| Compound | Space group | System | Method | Remark | Result |
|---|---|---|---|---|---|
| added carbon atom in amorphous Ti42Si8N50 | - | most stable position in a single cell, silicon neighbors at 1.89, 1.91, 1.93 and 1.94 Å | r2SCAN meta-GGA | a learned potential made the glass | carbon vibrational wavenumber in the fixed host (lowest of three modes) 523 cm^-1; C vibrational frequency (host atoms fixed, middle of three modes) 631 cm^-1; vibrational frequency ν_max of C (highest of 3 modes, fixed host) 704 cm^-1 |
| (2×2) phase of fcc-site O on Ir(111) at 1/4 ML coverage | - | surface Ir atom (bonded to 9 Ir, and to S of the adsorbate; 1.1 Å below the adsorbate-free surface's top heavy atom) beside intact adsorbed MeSH, adsorbed at an areal density of 0.98/nm² | r2SCAN ΔSCF on r2SCAN+rVV10 geometries | its lab check passed, but had no case like this | BE(Ir 4f7/2) relative to the Fermi edge with single-line experimental calibration 60.52 eV; binding energy offset of the iridium 4f7/2 photoemission peak from the substrate's own peak -0.29 eV; initial-state contribution to the Ir 4f7/2 core-level shift relative to the substrate peak -0.47 eV; Ir 4f7/2 core-level shift from the substrate line (final-state part only) 0.18 eV |
| α-quartz SiO2 | - | F_O-H_i associate, charge +1, spin 1/2, about C1 symmetry, nucleus: O with 2 Si at 1.57 to 1.62 Å, 2.25 Å from the atom with the most spin | r2SCAN on HSE06 geometries | this charge is never the stable one | ¹⁷O nuclear quadrupole coupling e²Qq/h -5.55 MHz; ∫(ρ↑ − ρ↓) dV over the atom's Voronoi cell 0.058 electrons |
| pair of bare Ru(0001) and, as its reference, amorphous HfO2 with 6.7 OH/nm² | - | initial uptake of tetrakis(tert-butoxo)hafnium after the inhibitor (dimethylamino)trimethylsilane (100 Pa; a layer with a one-molecule gap in each cell wherever it stays), precursor supplied at 10 Pa | transition-state theory on optB88-vdW//r2SCAN+rVV10 (no better than guessing on published processes) | r2SCAN+rVV10 missed its lab check on sticking probabilities; first steps on ideal surfaces, not a film's selectivity; one patch of a glass that a learned potential made; the limits are for a further step that takes 1 s or no time; this approach missed its lab check on selectivity; uptake on HfO2 is rough; uptake on Ru(0001) may be too high | lower bound on the uptake rate on Ru(0001) relative to that on HfO2 at 150 °C, as log10 0.0; upper bound on log10 of the uptake-rate ratio, Ru(0001) to HfO2, at 150 °C 9.5 |
| gas-phase reaction MoSCl3⁻ → MoCl3 + S⁻ | - | - | ωB97M-V//ωB97X-D3(BJ) | not checked against measurements; unsure, as CCSD(T) disagrees | dissociation energy at 0 K 4.90 eV |
| amorphous Si3N4 surface with 4.3 NH2 nm⁻² and 4.3 NH nm⁻² | - | reaction [C4H7O2]* + MoO2Cl2 → Cl* + [C4H7O2]MoO2Cl at a full inhibitor layer of butanoic acid (bound by nPrCOOH + NH2* → C4H7O2* + NH3; 4.3 per nm²), less one molecule per cell,, cell footprint 1.16 nm² | rev-vdW-DF2//r2SCAN+rVV10 | not checked against measurements; an unconfirmed saddle; its edge-sharing tetrahedra may be unusually reactive; one patch of a glass that a learned potential made; the slab has a lower form | transition-state level, with the zero of energy at the separated reactants 0.94 eV; surface reaction barrier starting from the adsorbed state 1.60 eV |
| isolated neutral Be–Kr diatomic system | - | lowest electronic state found, relative to the separated-atom limit | scalar-relativistic PBE0 | not checked against measurements | interatomic potential at 0.35 Å 900.3 eV; interatomic potential at 0.4 Å 654.3 eV; interatomic potential at 0.45 Å 479.8 eV; interatomic potential at 0.5 Å 357.7 eV; interatomic potential at 0.6 Å 211.0 eV; interatomic potential at 0.7 Å 134.2 eV |
| Pt | Fm-3m | Au_Pt at the (111) CTB | PBEsol on r2SCAN geometries | not checked against measurements | segregation energy at the site closest to the fault plane (negative = bound) -0.028 eV; ΔE_seg (most favorable site near the fault, negative = segregation favored) -0.027 eV |
| dissociative electron capture by gaseous BO2 to give BO + O⁻ | - | - | PBE0-D3(BJ)//ωB97X-D3(BJ) | not checked against measurements | thermodynamic energy threshold E_thr at 0 K 4.30 eV |
| reaction Al(Cp)* → Al* + (Cp)* on Al/Sc-terminated Al3Sc(111) | - | - | RPBE//rev-vdW-DF2 | - | forward barrier Ea,fwd, referenced to the adsorbed reactant 0.74 eV; apparent activation energy relative to the gas-phase reactant -0.50 eV |
| amorphous multicomponent oxide with In, Ga and Zn cations in a mole ratio of 2:1:2 | - | In atom (with a share of the trapped electrons; neighbours O at 2.02, 2.11, 2.12 and 2.19 Å; nearest metal Zn at 2.96 Å; 2.21 Å from the defect) at an O vacancy holding one H (charge -1; as H on metal; the missing O was bonded to 3 In and 1 Ga; nearest metals Ga at 1.6 Å, In at 2.2 Å, In at 2.4 Å, In at 2.5 Å and Ga at 3.4 Å) | LAK on r2SCAN geometries | such values missed their lab check, which had only other elements; a learned potential made the glass; the structure isn't a minimum in HSE06; it may ionize in a larger cell; metals trap two of the electrons, and in HSE06 such forms are almost never as stable as charge +1; the sign means little, as η is near 1 | C_Q (e²qQ/h) of ¹¹⁵In -253 MHz; asymmetry parameter η of the electric field gradient tensor 0.93 |
| initially clean Cu(110) after adsorption of 16.7 Cl atoms per nm² | - | removal of one surface atom as CuCl(g), simulation cell with a 0.72 nm² cross-section parallel to the surface | RPBE//r2SCAN+rVV10 | not checked against measurements; a rebuilt layer, which a real surface needn't reach; an upper bound | ΔE_removal at the most favorable site found, with any ligands drawn from the surface 1.48 eV |
| first intermediate in the aqueous cleavage of the P-F bond of [PH(O)2-F]⁻ by acid hydrolysis with H3O⁺ | - | 3 further explicit waters, etchant at 1 mol/L, associative path; at this point: adduct | B3LYP-D4/C-PCM | - | d(P–F) for the bond to the leaving group 1.807 angstrom |
| Cl substituting for Mo at the (112)[1-10] symmetric tilt grain boundary in C11b MoSi2 | - | 2.44 solute atoms per nm² | PBEsol + Landauer transport | the same calculation in r2SCAN missed its lab check on pure metals' clean boundaries; may not be converged; sensitive to the cell, as the crystal has few channels | segregation-induced change in GB specific resistance -1.3 fΩ m²; area-specific resistance 12.4 fΩ m²; 1 − T̄ (T̄ = mean electron transmission probability) 64.2 %; Landauer conductance per unit area 0.05170 ×10¹⁵ S/m² |
| gas-phase RhCl(CO) + HCl → RhHCl2(CO) oxidative addition transition state | - | on the triplet surface | ωB97X-D3(BJ) | - | unsigned imaginary frequency νi 696 cm^-1; net charge of the first reactant fragment from Hirshfeld population analysis 0.13 e; sum of atomic spin populations over the first reactant 1.85 |
| Ge | - | P_Ge-H_i associate, at the measured lattice, charge 0, C3v symmetry, atom: the defect's P, with 3 Ge as neighbours | r2SCAN meta-GGA | the structure may be metastable in r2SCAN | highest single-atom vibrational wavenumber with all other atoms frozen 305 cm^-1; middle principal Einstein frequency of the atom with the rest of the lattice held fixed 304 cm^-1; ν̃_E (softest axis, all other atoms fixed) 245 cm^-1 |
| gaseous Si2H5Cl | - | name: chlorodisilane | ωB97X-D3(BJ) | - | length of the Si–H bond 1.483 angstrom; Si–Si interatomic distance 2.327 angstrom; length of the Si–Cl bond 2.064 angstrom |
| layered hexagonal (held flat) Al0.67Sc0.33N with Ga on 8.33% of the cation sites | - | clamped to the wurtzite phase's (0001) plane at +2% biaxial strain, one quasi-random Al28Sc16Ga4N48 cell | r2SCAN meta-GGA | not checked against measurements | unit-cell parameter a 3.334 angstrom; lattice constant c 4.447 angstrom |
| amorphous indium zinc oxide with an atomic In:Zn ratio of 1:1 | - | Zn atom (bonded to 4 O at 1.91 to 2.07 Å) (the lower in coupling of 2 such), pristine, quenched model 4 | LAK on r2SCAN geometries | such values missed their lab check; a learned potential made the glass; the sign means little, as η is near 1 | QCC C_Q for Zn-67 18.2 MHz |
| one phosphorus atom incorporated on the zirconium sublattice of ZrSi2 at 4.6 Å below the silicon-terminated (021) face | - | axes c < a < b, P relaxes off the site | r2SCAN+rVV10 on rescaled rev-vdW-DF2 geometries | the same calculation in rev-vdW-DF2 missed its lab check on pure metals; metastable, as a structure with a displaced host atom lies lower | substitution energy of P for Zr (P referenced to gas-phase PH3 minus 3/2 H2, Zr to solid Zr) 4.28 eV |
| reaction Ru(C6H6)(tmm)* → Ru(tmm)* + C6H6* on Ru(0001) | - | tmm: trimethylenemethane | rev-vdW-DF2 | this method missed its lab check; the path may rise further; only an estimate, as no saddle converged | forward barrier Ea,fwd, referenced to the adsorbed reactant 1.20 eV; apparent activation energy relative to the gas-phase reactant -0.53 eV |
| clean NiSi(010) surface (indexed in Pnma with b as the shortest axis) | - | surface Si atom (bonded to 4 Ni and Si, and to C of the adsorbate; 0.2 Å above the adsorbate-free surface's top heavy atom; one of 2 alike) beside reacted InMe3 (split into CH3In (on Ni and Si) and 2 × CH3 (on Si)), adsorbed at an areal density of 0.89/nm² | r2SCAN ΔSCF on r2SCAN+rVV10 geometries | its lab check passed, but had no case like this; the thin slab distorts; the surface is metastable, as it has a lower form; other products may be lower | BE(Si 2p3/2) relative to the Fermi edge with single-line experimental calibration 99.20 eV; binding energy offset of the silicon 2p3/2 photoemission peak from the substrate's own peak -0.36 eV; initial-state contribution to the Si 2p3/2 core-level shift relative to the substrate peak -0.46 eV; Si 2p3/2 core-level shift from the substrate line (final-state part only) 0.10 eV |
| the gas-phase reaction SiCl3(acac) → SiCl2(acac) + Cl | - | acac: acetylacetonato | ωB97M(2)//PBE0-D3(BJ) | - | bond dissociation energy at 298 K (as an enthalpy) 284.7 kJ/mol |
| intermediate of the gas-phase ligand exchange Ni(tmeda)Cl2 + BH3 → NiH(tmeda)Cl + BH2Cl | - | triplet, with both the old and the new bonds; tmeda: tetramethylethylenediamine | ωB97X-D3(BJ) (ωB97X-V for some structures) | - | entropy difference ΔS vs. free reactants (298 K, 1 bar) -150.8 J/(mol K) |